{"formula": "α-quartz SiO₂", "case": "O self-interstitial next to an O self-interstitial, charge -1, spin 1/2, about C1 symmetry, nucleus: O with 1 O at 1.31 Å and 1 Si at 1.97 Å, part of the defect, 1.31 Å from the atom with the most spin", "xc": "PBEsol on HSE06 geometries", "isotropic ¹⁷O hyperfine coupling a [MHz]": -19.3, "axial ¹⁷O hyperfine coupling b (A∥ = a + 2b) [MHz]": -74.4, "quadrupole coupling eQVzz/h of ¹⁷O [MHz]": -12.9, "net spin on the atom (in its Voronoi cell) [electrons]": 0.435}